First-principles data

Crystal & System & Theory & Remark & Result \\
\hline
CH3NCH2 adsorbed on Al-terminated Ni2Al3(10-11) & - & rev-vdW-DF2 & - & smallest bond length between C of the adsorbate and Al of the surface 2.08 angstrom; smallest bond length between N of the adsorbate and Al of the surface 1.98 angstrom; longest C-H bond length in the adsorbate 1.11 angstrom; longest C-N bond length in the adsorbate 1.50 angstrom \\
CH3 adsorbed on Al-terminated RuAl(100) precovered with 13.0 F per nm² & 1.07 nm² cell & rev-vdW-DF2 & the surface itself rearranges; the layer rearranges into a higher form than its reference, and a lower one may exist & smallest bond length between C of the adsorbate and Al of the surface 1.99 angstrom; intra-adsorbate C–H bond length 1.10 angstrom \\